monoclinic SnHgCu2Se3S in Cm, monoclinic / MACE-MPA-0 (machine-learned potential) / bulk modulus: 52 GPa